DFT results

monoclinic CaTm₂Te₄ (No. 10) was studied in r²SCAN, where its maximum directional lattice thermal conductivity at 300 K from the Boltzmann transport equation with r2SCAN equals 3.66 W/m-K.
monoclinic ordered Ga₀.₂₅Al₀.₇₅N (No. 8) was studied in r²SCAN, where its maximum directional lattice thermal conductivity at 300 K from the Boltzmann transport equation with r2SCAN equals 173.15 W/m-K.
MgB2O4 (C2/c) was studied in r²SCAN, where its maximum directional lattice thermal conductivity at 300 K from the Boltzmann transport equation with r2SCAN equals 30.45 W/m-K.
Within r²SCAN, orthorhombic CdP₂ (No. 33) is found to have a maximum directional lattice thermal conductivity at 300 K from the Boltzmann transport equation with r2SCAN of 10.04 W/m-K and a κL(isotopically pure)/κL(natural) − 1 (r2SCAN, 300 K) of 1.95 %.
tetragonal MgCdZn₂Te₄ (No. 82) (temperature: 300) was studied in r²SCAN+rVV10, where its maximum directional lattice thermal conductivity at 300 K from the Boltzmann transport equation with r2SCAN equals 6.85 W/m-K, its isotopically pure average lattice thermal conductivity at 300 K (r2SCAN, BTE) equals 6.90 W/m-K, its four-phonon scattering fraction for heat-carrying modes at 300 K from the Boltzmann transport equation with r2SCAN equals 19.6 %, its κ-weighted median phonon MFP (r2SCAN, BTE, 300 K) equals 229.1 nm, its lattice thermal conductivity κa at 300 K from r2SCAN BTE calculations equals 6.85 W/m-K and its κph(300 K) parallel to b from the Peierls–Boltzmann equation at the r²SCAN level equals 6.85 W/m-K.
Within r²SCAN, tetragonal CuInSiTe₄ (No. 82) is found to have a maximum directional lattice thermal conductivity at 300 K from the Boltzmann transport equation with r2SCAN of 5.32 W/m-K.
rhombohedral LaPaS₄ (No. 166) was studied in r²SCAN, where its maximum directional lattice thermal conductivity at 300 K from the Boltzmann transport equation with r2SCAN equals 6.19 W/m-K.
rhombohedral NaAcS₂ (No. 166) (temperature: 300, grain: 20) was studied in r²SCAN, where its maximum directional lattice thermal conductivity at 300 K from the Boltzmann transport equation with r2SCAN equals 2.46 W/m-K, its isotopically pure average lattice thermal conductivity at 300 K (r2SCAN, BTE) equals 2.02 W/m-K, its four-phonon scattering fraction for heat-carrying modes at 300 K from the Boltzmann transport equation with r2SCAN equals 14.0 %, its κ-weighted median phonon MFP (r2SCAN, BTE, 300 K) equals 16.3 nm, its lattice thermal conductivity κa at 300 K from r2SCAN BTE calculations equals 2.46 W/m-K and its κph(300 K) parallel to b from the Peierls–Boltzmann equation at the r²SCAN level equals 2.46 W/m-K.
BaGeO3 (P-1) was studied in r²SCAN, where its maximum directional lattice thermal conductivity at 300 K from the Boltzmann transport equation with r2SCAN equals 1.72 W/m-K.
CaMgGeO4 (Pnma) was studied in r²SCAN, where its maximum directional lattice thermal conductivity at 300 K from the Boltzmann transport equation with r2SCAN equals 7.97 W/m-K.
Within r²SCAN+rVV10, hexagonal BiTeCl (No. 186) is found to have a maximum directional lattice thermal conductivity at 300 K from the Boltzmann transport equation with r2SCAN of 3.33 W/m-K.
Within r²SCAN, monoclinic Ca₂GaGeN (No. 11) is found to have a maximum directional lattice thermal conductivity at 300 K from the Boltzmann transport equation with r2SCAN of 4.53 W/m-K.
orthorhombic Cu₃TaTe₂S₂ (No. 35) was studied in r²SCAN+rVV10, where its maximum directional lattice thermal conductivity at 300 K from the Boltzmann transport equation with r2SCAN equals 5.79 W/m-K.
tetragonal AgPN₂ (No. 122) (temperature: 300) was studied in r²SCAN+rVV10, where its maximum directional lattice thermal conductivity at 300 K from the Boltzmann transport equation with r2SCAN equals 17.33 W/m-K, its isotopically pure average lattice thermal conductivity at 300 K (r2SCAN, BTE) equals 17.16 W/m-K, its four-phonon scattering fraction for heat-carrying modes at 300 K from the Boltzmann transport equation with r2SCAN equals 17.0 %, its κ-weighted median phonon MFP (r2SCAN, BTE, 300 K) equals 179.0 nm, its lattice thermal conductivity κa at 300 K from r2SCAN BTE calculations equals 17.33 W/m-K and its κph(300 K) parallel to b from the Peierls–Boltzmann equation at the r²SCAN level equals 17.33 W/m-K.
hexagonal NaPt₂Se₃ (No. 186) was studied in r²SCAN+rVV10, where its maximum directional lattice thermal conductivity at 300 K from the Boltzmann transport equation with r2SCAN equals 4.43 W/m-K.
hexagonal BaSn₃O₄ (No. 190) was studied in r²SCAN, where its maximum directional lattice thermal conductivity at 300 K from the Boltzmann transport equation with r2SCAN equals 6.92 W/m-K.
trigonal Sc₂MoO₆ (No. 150) (temperature: 300) was studied in r²SCAN, where its maximum directional lattice thermal conductivity at 300 K from the Boltzmann transport equation with r2SCAN equals 3.36 W/m-K, its isotopically pure average lattice thermal conductivity at 300 K (r2SCAN, BTE) equals 3.07 W/m-K, its four-phonon scattering fraction for heat-carrying modes at 300 K from the Boltzmann transport equation with r2SCAN equals 7.6 %, its κ-weighted median phonon MFP (r2SCAN, BTE, 300 K) equals 24.5 nm, its lattice thermal conductivity κa at 300 K from r2SCAN BTE calculations equals 2.90 W/m-K and its κph(300 K) parallel to b from the Peierls–Boltzmann equation at the r²SCAN level equals 2.90 W/m-K.
hexagonal AlSe (No. 194) was studied in r²SCAN+rVV10, where its maximum directional lattice thermal conductivity at 300 K from the Boltzmann transport equation with r2SCAN equals 35.19 W/m-K.
Ti8O13 (R-3) was studied in r²SCAN, where its maximum directional lattice thermal conductivity at 300 K from the Boltzmann transport equation with r2SCAN equals 2.81 W/m-K.
Within r²SCAN, monoclinic Ca₇Ge₃N₂ (No. 12) (temperature: 300) (remark: without scattering by electrons; metallic, and in good metals electrons carry most of the heat; the lattice part leaves out scattering by electrons, so may be too high) is found to have a maximum directional lattice thermal conductivity at 300 K from the Boltzmann transport equation with r2SCAN of 1.85 W/m-K, an isotopically pure average lattice thermal conductivity at 300 K (r2SCAN, BTE) of 1.62 W/m-K, a lattice thermal conductivity κa at 300 K from r2SCAN BTE calculations of 1.85 W/m-K, a κph(300 K) parallel to b from the Peierls–Boltzmann equation at the r²SCAN level of 1.73 W/m-K and a lattice thermal conductivity along the c axis at 300 K (BTE, r2SCAN) of 1.29 W/m-K.
monoclinic Cd₃SeS₂ (No. 9) was studied in r²SCAN, where its maximum directional lattice thermal conductivity at 300 K from the Boltzmann transport equation with r2SCAN equals 7.66 W/m-K.
MgTe (F-43m) was studied in r²SCAN, where its maximum directional lattice thermal conductivity at 300 K from the Boltzmann transport equation with r2SCAN equals 18.13 W/m-K.
Within r²SCAN+rVV10, Sc3SbTe3 (Pm-3m) (temperature: 300) (remark: without scattering by electrons; metallic, and in good metals electrons carry most of the heat; the lattice part leaves out scattering by electrons, so may be too high) is found to have a maximum directional lattice thermal conductivity at 300 K from the Boltzmann transport equation with r2SCAN of 8.00 W/m-K, an isotopically pure average lattice thermal conductivity at 300 K (r2SCAN, BTE) of 8.18 W/m-K, a lattice thermal conductivity κa at 300 K from r2SCAN BTE calculations of 8.00 W/m-K, a κph(300 K) parallel to b from the Peierls–Boltzmann equation at the r²SCAN level of 8.00 W/m-K and a lattice thermal conductivity along the c axis at 300 K (BTE, r2SCAN) of 8.00 W/m-K.
Within r²SCAN+rVV10, hexagonal HoHBr₂ (No. 194) is found to have a maximum directional lattice thermal conductivity at 300 K from the Boltzmann transport equation with r2SCAN of 14.03 W/m-K.
monoclinic Sr₃WO₆ (No. 14) was studied in r²SCAN, where its maximum directional lattice thermal conductivity at 300 K from the Boltzmann transport equation with r2SCAN equals 1.87 W/m-K.
Within r²SCAN, monoclinic MgC₂O₄ (No. 14) is found to have a maximum directional lattice thermal conductivity at 300 K from the Boltzmann transport equation with r2SCAN of 11.03 W/m-K.
trigonal MgAs₂O₆ (No. 162) was studied in r²SCAN, where its maximum directional lattice thermal conductivity at 300 K from the Boltzmann transport equation with r2SCAN equals 24.81 W/m-K and its κL(isotopically pure)/κL(natural) − 1 (r2SCAN, 300 K) equals 0.93 %.
tetragonal Ga₂AlAs₃ (No. 119) was studied in r²SCAN+rVV10, where its maximum directional lattice thermal conductivity at 300 K from the Boltzmann transport equation with r2SCAN equals 39.72 W/m-K.
tetragonal AgCuInGaTe₄ (No. 82) was studied in r²SCAN, where its maximum directional lattice thermal conductivity at 300 K from the Boltzmann transport equation with r2SCAN equals 3.67 W/m-K and its fraction of bulk lattice thermal conductivity retained at a grain size of 50 nm at 300 K (r2SCAN) equals 37.3 %.
monoclinic MgSbF₅ (No. 14) was studied in r²SCAN, where its maximum directional lattice thermal conductivity at 300 K from the Boltzmann transport equation with r2SCAN equals 2.24 W/m-K.
Within r²SCAN+rVV10, orthorhombic Cu₃TaTe₂Se₂ (No. 35) is found to have a maximum directional lattice thermal conductivity at 300 K from the Boltzmann transport equation with r2SCAN of 5.03 W/m-K.
HgZn2Te3 (Imm2) (temperature: 300) was studied in r²SCAN+rVV10, where its maximum directional lattice thermal conductivity at 300 K from the Boltzmann transport equation with r2SCAN equals 2.57 W/m-K, its isotopically pure average lattice thermal conductivity at 300 K (r2SCAN, BTE) equals 2.14 W/m-K, its four-phonon scattering fraction for heat-carrying modes at 300 K from the Boltzmann transport equation with r2SCAN equals 29.5 %, its κ-weighted median phonon MFP (r2SCAN, BTE, 300 K) equals 53.1 nm, its lattice thermal conductivity κa at 300 K from r2SCAN BTE calculations equals 1.83 W/m-K and its κph(300 K) parallel to b from the Peierls–Boltzmann equation at the r²SCAN level equals 2.57 W/m-K.